DFT results

## diamond-cubic Ge (Fd-3m), B on Ge's site next to S on Ge's site, at the measured lattice, charge 0, spin 1/2, about Cs symmetry, nucleus: Ge with 4 Ge at 2.44 to 2.45 Å, 3.95 Å from the atom with the most spin
HSE results
remark: the isotropic part lacks core polarization
isotropic ⁷³Ge hyperfine constant: -20.4 MHz
⁷³Ge anisotropic hf coupling A_aniso (A∥ = A_iso + 2A_aniso): -1.90 MHz

## rutile germanium(IV) oxide (P4_2/mnm), Tc_Ge, charge 0, spin 3/2, about D2h symmetry, nucleus: Ge with 6 O at 1.86 to 1.92 Å, 2.92 Å from the atom with the most spin, mean of 2 alike
HSE results
remark: the isotropic part lacks core polarization
isotropic ⁷³Ge hyperfine constant: -10.1 MHz
⁷³Ge anisotropic hf coupling A_aniso (A∥ = A_iso + 2A_aniso): -0.26 MHz